monoclinic LaSc₅Sb₆ (lanthanum scandium antimonide) in C2/m by HSE06 → calculated band gap 0.00 eV
CrZrTiO6 in P42nm by r2SCAN+U → other spins edge below the valence band top 0.16 eV, other spins edge above the conduction band bottom 1.71 eV
rhombohedral Mg₂UMoO₆ (magnesium uranium molybdenum oxide) in R3 by r2SCAN+U → nearest neighbours (Mg–O) 2.03 Å, nearest neighbours (Mo–O) 2.13 Å, nearest neighbours (U–O) 2.16 Å
tetragonal Mg-Ta-Pt compound Mg₂TaPt₉ in P4/mmm by r2SCAN → permittivity at 633 nm (ε1) 12, permittivity at 633 nm (ε2) 42
monoclinic Ag₂PF₆ in C2/c by r2SCAN → interband ε2 (0.5 eV) 0.02, interband ε2 (0.75 eV) 0.00, interband ε2 (1 eV) 0.00, interband ε2 (1.25 eV) 0.00, interband ε2 (1.5 eV) 0.00, interband ε2 (2 eV) 0.00
K2Ag2PbF6 in C2/m by HSE06 → calculated least direct gap 4.42 eV, calculated band gap with spin-orbit coupling 4.10 eV, calculated least direct gap with spin-orbit coupling 4.30 eV
rhombohedral Mg₂FeAsO₆ in R3 by r2SCAN+U → hole mass (in the ab plane) 6.2 m_e, hole mass (along c) 5.5 m_e
monoclinic YHf₃Zr₂N₆ (yttrium hafnium zirconium nitride) in C2/m by r2SCAN → electrons per atom (filled shells, N 2p) 4.1, band centre from the Fermi level (filled shells, N 2p) -5.30 eV